When 4H-Ge (-3% biaxial strain in the (0001) plane) is calculated with Tersoff (force field), the energy relative to the unstrained cell is 24.75 meV/atom and the mean in-plane stress, positive in tension is -6.101 GPa.
When GeHfO$_{8}$Si$_{2}$ (No. 119) (+1.6% biaxial strain in the (001) plane) is calculated with MACE-MPA-0+D3(BJ) (machine-learned potential), the energy relative to the unstrained cell is 6.098 meV/atom and the mean in-plane stress, positive in tension is 5.770 GPa.